First-principles data

* CaCo₂Si₂ (I4/mmm): r²SCAN ΔEf -0.55 eV/atom
* BaGe3 (P63/mmc): r²SCAN fraction of incident solar radiation absorbed by a flat surface 47 %, −ε1/ε2 at 532 nm 0.00, reflectivity R(λ = 532 nm) 54 %, luminous transmittance in daylight (10 nm film) 39 %, reflectance contrast between polarisations at 532 nm 29 points
* β-calcium orthosilicate (P2₁/c): HSE06, on the structure from r²SCAN electronic contribution to the relative permittivity at the HSE06 level 2.98
* In₂Sn₂Te₅ (P3̄m1): r²SCAN, for the best-conducting or the mean polarisation lowest plasmon energy ħω_p (highest-conductivity or averaged polarization) 14.61 eV